First-principles data

formula & symmetry & case & theory & remark & result \\
\hline
ordered InSe0.5S0.5 & P63mc & substitutional Ga on the In site (GaIn) (site 1 of 4), 1-in-24 replacement & vdW-DF-C09 & - & computed widest DOS gap near the Fermi level EF 0.584 eV; computed gap between the highest occupied and lowest unoccupied levels 0.584 eV \\
Nb2Zr3Ge3 & P63/mcm & - & optB86b-vdW & - & DOS near EF (about ±0.4 eV) 0.605 states/eV per atom \\
GaInSeTe & - & two-dimensional crystal & r2SCAN+rVV10 & doubtful & EA 4.38 eV \\
FeCl4 & Cmmm & neutral Fe vacancy (VFe), supercell of 40 atoms, under iron-rich conditions & HSE06 & doubtful: it includes the strain energy of another functional's geometry & formation energy 3.83 eV \\
MnCuGa & P-62m & - & PBEsol & - & net spin moment 1.01 μ_B/atom \\
CoTa2Si2 & C2/m & substitutional Mn on the Co site (MnCo), 1-in-6 replacement & HSE12s & - & DOS near EF (about ±0.4 eV) 0.311 states/eV per atom \\
ordered InP0.75Sb0.25 & P1 & substitutional Ge on the Sb site (GeSb), 1-in-4 replacement & HSE06 & - & computed gap between the highest occupied and lowest unoccupied levels 0.000 eV \\
BaPdP & I41md & (110) surface, 12.4 Å film & r2SCAN & - & DOS near EF (about ±0.2 eV) 0.533 states/eV per atom \\
AlB2N3 & - & sheet & HISS & - & E_vac − E_VBM 6.62 eV \\
Hf2CoGe2 & P4/mbm & (100) surface, 12.4 Å film & HSE06 & doubtful: it includes the strain energy of another functional's geometry & surface energy σ 1.78 J/m^2 \\
MoWV2S8 & P-6m2 & neutral Mo-on-vanadium antisite (Mo(V)), 36-atom supercell & r2SCAN+D3(BJ)-ATM & - & DOS near EF (about ±0.4 eV) 0.201 states/eV per atom; near-EF spin polarization -45.83 %; total magnetic moment per cell 4.436 Bohr magnetons; maximum atom-resolved spin moment 0.955 Bohr magnetons \\
V4C2PS & P-6m2 & (11-20) surface plane, film thickness 7.6 Å & HSE06 & doubtful: it includes the strain energy of another functional's geometry & surface energy σ 2.17 J/m^2 \\
double perovskite Sr2AlTaO6 & Fm-3m & Hf substituting for Sr, 1 in 8 & r2SCAN & - & computed widest DOS gap near the Fermi level EF 3.196 eV; computed gap between the highest occupied and lowest unoccupied levels 0.889 eV \\
Sn3Zn5Sr2 & Cmm2 & - & HISS & - & DOS near EF (about ±0.4 eV) 0.211 states/eV per atom \\
TiCo2NiSi2 & P21/m & - & HSE06 & - & DOS near EF (about ±0.4 eV) 0.367 states/eV per atom \\
Ti2PBi & P63/mmc & Te substituting for P, 1 in 8 & r2SCAN+SOC & - & DOS near EF (about ±0.4 eV) 0.503 states/eV per atom \\
ordered Sn0.0625Si0.4375Ge0.5 & P-4m2 & substitutional Pb on the Si site (PbSi) (site 3 of 4), 1-in-14 replacement & rev-vdW-DF2 & doubtful: it includes the strain energy of another functional's geometry & energy of substitution 0.92 eV \\
Pb3SSe2 & C2/c & - & SevenNet-l3i5 (machine-learned potential) & - & average volume per atom 29.1 Å^3/atom \\
YMn2GeSi & - & (100) film, about 8 Å thick, with Fe for the outermost Mn & HSE03 & doubtful & WF 3.99 eV \\
Ti2CGe & R-3m & - & MS-PBEl & - & DOS near EF (about ±0.4 eV) 0.516 states/eV per atom \\
RbCs2I3Br6 & C2/m & - & PBEsol+D3(BJ) & doubtful: it includes the strain energy of another functional's geometry & formation energy referenced to the R-3m phases of CsIBr2 and RbIBr2 0.253 meV atom⁻¹ \\
D019 SnNi3 & - & substitutional Rh on the Ni site (RhNi), 1-in-18 replacement & r2SCAN & - & energy of substitution -0.12 eV \\
Zr4Mg3 & P63/m & (0001) surface plane, film thickness 12.4 Å & rev-vdW-DF2 & - & WF 4.16 eV \\
AlIrSc2 & Fm-3m & - & PBEsol & - & DOS near EF (about ±0.4 eV) 0.419 states/eV per atom \\